compound, system, functional, remark, result
glassy In2O3, "In atom (neighbours O at 2.04, 2.14, 2.18, 2.19 and 2.20 Å; nearest metal In at 3.23 Å; 2.89 Å from the defect) at interstitial H (charge +1; as a hydroxyl; nearest metals In at 2.5 Å, In at 2.5 Å, In at 2.7 Å, In at 2.8 Å and In at 2.9 Å)", r²SCAN ΔSCF, "not checked against measurements; a learned potential made the glass; without the cell's charged background, about 0.2 eV higher per unit of positive charge", indium 3d core-level binding energy minus its mean value in the film without defects 0.56 eV
glassy InGaZnO4, metal atom (of those within 4 Å) whose 1s level changes most at an O vacancy (charge +2), r²SCAN ΔSCF, "not checked against measurements; a learned potential made the glass; without the cell's charged background, about 0.2 eV higher per unit of positive charge; some sites include a lasting rearrangement of the glass", "average In 3d binding energy shift of the 8 In atoms coordinated by 4 O, with respect to the In average in the defect-free film 0.51 eV; average In 3d binding energy shift of the 13 In atoms coordinated by 5 O, with respect to the In average in the defect-free film 0.36 eV; ΔE_B(Zn 2p) relative to the Zn average in the defect-free film (mean of 32 sites where the atom is Zn) 0.52 eV; minimum Zn 2p core-level binding-energy shift over 32 Zn sites (relative to the Zn mean in the defect-free film) -0.75 eV; ΔBE(Zn 2p) relative to the Zn mean in the defect-free film (max of 32 Zn sites) 1.21 eV; average Zn 2p binding energy shift of the 12 Zn atoms coordinated by 3 O, with respect to the Zn average in the defect-free film 0.81 eV"